Simulation summary

ωB97M-V//ωB97X-D3(BJ) gives the gas-phase dissociation BBr3(thf) → BBr3 + THF (thf: tetrahydrofuran) (remark: not checked against measurements) a ΔE_diss(0 K) of 0.88 eV.
ωB97M-V//ωB97X-D3(BJ) gives the gas-phase dissociation BCl(NMe2)2 → BCl(NMe2) + NMe2 (remark: not checked against measurements) a ΔE_diss(0 K) of 4.83 eV.